MgHgZn4Te6 (space group Cm), neutral Cu interstitial (Cu(i)), simulation box of 36 atoms
functional: PBEsol
theoretical largest eigenvalue gap in the neighborhood of the Fermi level: 0.635 eV
theoretical occupied-unoccupied gap: 0.000 eV

orthorhombic CaGe2O5, substitutional C impurity at the O site (C(O)) (site 3 of 4), 1 in every 20 substituted
functional: revPBE0
theoretical largest eigenvalue gap in the neighborhood of the Fermi level: 2.831 eV
theoretical occupied-unoccupied gap: 2.831 eV

BaInCrF6 (space group P3m1), substitutional Cd impurity at the In site (Cd(In)), 1 in every 6 substituted
functional: B3PW91
remark: doubtful
theoretical largest eigenvalue gap in the neighborhood of the Fermi level: 2.141 eV

MgZnSe2 (space group Pmc21)
functional: DD-RSH-CAM
theoretical largest eigenvalue gap in the neighborhood of the Fermi level: 3.703 eV
theoretical occupied-unoccupied gap: 3.703 eV

La3CoGaS7 (space group P63), neutral Cu interstitial (Cu(i)), simulation box of 24 atoms
functional: B3PW91
theoretical largest eigenvalue gap in the neighborhood of the Fermi level: 1.761 eV
theoretical occupied-unoccupied gap: 1.761 eV
net spin magnetisation per cell: 5 μ_B
largest single-site spin moment (m_max): 2.471 μ_B

RbCuC2 (space group P42/mmc), neutral C vacancy, 32-atom cell
functional: HSE06
theoretical largest eigenvalue gap in the neighborhood of the Fermi level: 2.620 eV
theoretical occupied-unoccupied gap: 2.620 eV
net spin magnetisation per cell: 2 μ_B
largest single-site spin moment (m_max): 0.735 μ_B

ZrVO4 (space group P2/c), neutral H interstitial, 24-atom cell
functional: HSE06
remark: doubtful
theoretical largest eigenvalue gap in the neighborhood of the Fermi level: 1.752 eV

NaSr2RuO6 (space group P21/c), neutral Ru-on-Na antisite (Ru(Na)), simulation box of 40 atoms
functional: HSE06
theoretical largest eigenvalue gap in the neighborhood of the Fermi level: 1.344 eV
theoretical occupied-unoccupied gap: 1.344 eV
net spin magnetisation per cell: 11 μ_B
largest single-site spin moment (m_max): 1.773 μ_B

Ag3Ga2AlSe6 (space group I-4), substitutional Tl impurity at the Ga site (Tl(Ga)) (site 2 of 3), 1 in every 4 substituted
functional: r²SCAN+D4
theoretical largest eigenvalue gap in the neighborhood of the Fermi level: 0.784 eV
theoretical occupied-unoccupied gap: 0.784 eV

Mg2SiTe4 (space group I-42m), neutral Mg vacancy, 56-atom cell
functional: r2SCAN
theoretical largest eigenvalue gap in the neighborhood of the Fermi level: 1.730 eV
theoretical occupied-unoccupied gap: 0.000 eV

ordered GeSe0.5Te0.5 (space group R3m)
functional: optB88-vdW
theoretical largest eigenvalue gap in the neighborhood of the Fermi level: 0.545 eV
theoretical occupied-unoccupied gap: 0.545 eV

Tl3FeCl5 (space group Fmmm), Mn substituting for Tl (9-fold site), 1 in 12
functional: HSE12s
remark: doubtful
theoretical largest eigenvalue gap in the neighborhood of the Fermi level: 3.050 eV

SiO2 (space group C2)
functional: DSH
theoretical largest eigenvalue gap in the neighborhood of the Fermi level: 11.18 eV
theoretical occupied-unoccupied gap: 11.18 eV
expt.: SiO2 (phase not stated): band gap = 8.8 eV (approximate value)

La6Ni2In2SbS13 (space group P3)
functional: optB88-vdW
remark: not the ground state
theoretical largest eigenvalue gap in the neighborhood of the Fermi level: 0.959 eV

KLiCrO4 (space group I-4)
functional: r²SCAN+rVV10
theoretical largest eigenvalue gap in the neighborhood of the Fermi level: 3.350 eV
theoretical occupied-unoccupied gap: 3.350 eV

SrSnO3 (space group P21/m), neutral Cu interstitial, 30-atom cell
functional: LDA
theoretical largest eigenvalue gap in the neighborhood of the Fermi level: 0.704 eV
theoretical occupied-unoccupied gap: 0.000 eV
expt.: undoped SrSnO3 (perovskite, Pnma): optical gap = 4.06 eV